Within GLLB-SC, 4H-SnS₂ is found to have an electron effective mass m* of 0.43 m₀.